Computed values

tetragonal Ga2S2Te (I41md, tetragonal); r²SCAN; bulk modulus 31 GPa
tetragonal InCu2Au (P4/mmm, tetragonal); PBEsol; bulk modulus 138 GPa
monoclinic GaTl3P4 (Pm, monoclinic); SevenNet-0 (machine-learned potential); bulk modulus 56 GPa
tetragonal AuCaAs (I41md, tetragonal); PET-OMAD-S (machine-learned potential); bulk modulus 69 GPa
rhombohedral MgPb3S4 (R-3m, rhombohedral); PBEsol; bulk modulus 64 GPa
TaW5 (Cmmm); PBEsol; bulk modulus 304 GPa
cubic GaNiPdSc (F-43m, cubic); PBEsol; bulk modulus 146 GPa
tetragonal Zn2Eu3Ba (P4mm, tetragonal); PBEsol; bulk modulus 22 GPa
CsAuS2 (P4/mbm); BEEF-vdW; bulk modulus 21 GPa
orthorhombic Mn2NbTa3 (Fmm2, orthorhombic); MACE-MPA-0 (machine-learned potential); bulk modulus 237 GPa
tetragonal Ga2MgSe4 (I-42m, tetragonal); PET-MAD-S 1.6 (machine-learned potential); bulk modulus 40 GPa
KAlH2 (Cmcm); PET-OMat-S (machine-learned potential); bulk modulus 18 GPa
monoclinic PbRhCo2Y2 (C2/m, monoclinic); PBEsol; bulk modulus 121 GPa
orthorhombic WRuCo4Si4 (Cmmm, orthorhombic); PBEsol; bulk modulus 231 GPa
tetragonal TaNaCs2Te4 (I-42m, tetragonal); PBEsol; bulk modulus 13 GPa
tetragonal CuZnHf4 (P4/mmm, tetragonal); PBEsol; bulk modulus 124 GPa
cubic ZnMg7Ge4 (P-43m, cubic); HSE06; bulk modulus 56 GPa
tetragonal Ni2Zr2GeSi (P4mm, tetragonal); PBEsol; bulk modulus 164 GPa
trigonal InZn3LaEu (P3m1, trigonal); MACE-MPA-0 (machine-learned potential); bulk modulus 40 GPa
NaCl-type BaTe; r²SCAN; bulk modulus 31 GPa; vs observed: bulk modulus = 30.5 GPa (NaCl type, mean cation polyhedral modulus, equals crystal's by symmetry)
hexagonal AuNiSr2P2 (P-6m2, hexagonal); PET-OMat-S (machine-learned potential); bulk modulus 70 GPa
tetragonal AgPd2Sc3 (P4/mmm, tetragonal); SG4; bulk modulus 109 GPa
rhombohedral Sc2MnO (R3m, rhombohedral); PBEsol; bulk modulus 103 GPa
tetragonal AlPtSi (P4/nmm, tetragonal); PBEsol; bulk modulus 156 GPa
Ba2SnSbO6 (Fm-3m); MACE-MPA-0 (machine-learned potential); bulk modulus 117 GPa
Y2PTe (R-3m); PET-MAD-S 1.6 (machine-learned potential); bulk modulus 60 GPa
Mg4CdTe5 (R3m); PBEsol; bulk modulus 37 GPa
monoclinic Ag2CuLu3O6 (C2/m, monoclinic); SevenNet-0 (machine-learned potential); bulk modulus 115 GPa
tetragonal InCuSe2 (I-42m, tetragonal); PET-MAD-S 1.6 (machine-learned potential); bulk modulus 23 GPa; vs observed: InCuSe2 (chalcopyrite, I-42d): bulk modulus = 62 GPa
Ga6N2PAs3 (P3m1); PBEsol; bulk modulus 87 GPa
orthorhombic Al5Ag3 (Pmm2, orthorhombic); EAM (force field); bulk modulus 103 GPa
tetragonal Ga2CaSr3 (P4/mmm, tetragonal); SevenNet-0 (machine-learned potential); bulk modulus 22 GPa